First-principles data

elemental nitrogen [P6₃/mmc, no. 194], +1.5% uniaxial strain along [11-20] by BEEF-vdW → energy relative to the unstrained cell -0.016 meV/atom, uniaxial stress, positive in tension 0.059 GPa